Cu₄MgP₂ (P4₂/mnm)
functional: r2SCAN+D3(BJ)
DOS near E_F (about ±0.4 eV): 0.144 states/eV per atom